{"formula": "hydroxylated monoclinic HfO2(-111), with 2.3 terminal OH, 2.3 bridging OH and 2.3 H2O per nm²", "case": "Br atom (bonded to Hf of the surface; accepting 2 H bonds from O) of reacted HBr (split into Br (on Hf) and H (on O)), coverage 0.76 per nm²", "xc": "r2SCAN+rVV10", "remark": "other products may be lower", "Br–Hf bond length to the surface [Å]": 2.79, "shortest H···acceptor distance among hydrogen bonds accepted from O [Å]": 2.45, "vertical distance above the highest heavy atom of the adsorbate-free surface [Å]": 0.8}